Calculated properties

formula	space group	system	theory	result
cubic GaAs (gallium monoarsenide)	F-43m	Be_Ga at the As core of the vacancy-type Frank partial, Burgers vector b = 1/3⟨111⟩, dislocation line ∥ ⟨110⟩, stacking fault plane (111), most stable core found, defect spacing along the line 16.0 Å	r²SCAN	shortest bond length of Be at the dislocation core in the -1 charge state 2.23 Å; Löwdin Q(Be), core site, charge state -1 1.37 e; separation between the most favourable binding site and the centre of the dislocation core in charge state -1 5.2 Å; ΔV/V (Voronoi) of its most favorable site in the clean core (q = -1) -2.4 %
hexagonal SiC (carborundum)	P63mc	beryllium replacing silicon at the carbon-core 90° Shockley partial basal dislocation, 4H polytype, Burgers vector 1/3⟨1-100⟩, line along ⟨11-20⟩, glide plane (0001), core structure: glide set, with the double-period reconstruction, one defect per 12.3 Å of line	r²SCAN	shortest bond length of Be at the dislocation core in the -1 charge state 1.70 Å; Löwdin Q(Be), core site, charge state -1 1.49 e; Hirshfeld magnetic moment of Be at the dislocation core in charge state -1 0.02 Bohr magnetons; separation between the most favourable binding site and the centre of the dislocation core in charge state -1 0.9 Å; ΔV/V (Voronoi) of its most favorable site in the clean core (q = -1) 5.9 %